DFT results

crystal; system; theory; intrinsic atomic orbital partial charge on the central silicon atom [e]; IAO partial charge of the leaving silicon atom [e]
fourth transition state in the aqueous cleavage of the Si-Si bond of Si(SiH3)F2-SiH3 (a cluster model of silicon) by F⁻; "6 further explicit waters, etchant at 1 mol/L, associative path; at this point: 2 H transfers"; ωB97M-V/SMD//B3LYP-D4; 1.64; -0.13
the third transition state in the aqueous cleavage of the Si-Si bond of Si(OH)F-Si on an edge of a ten-atom cage cut from silicon and capped with H, as on a (100) face (a cluster model of silicon) by NH2O⁻; "3 further explicit waters, etchant at 1 mol/L, associative path; at this point: H transfer"; ωB97M-V/SMD//B3LYP-D4; 1.59; -0.20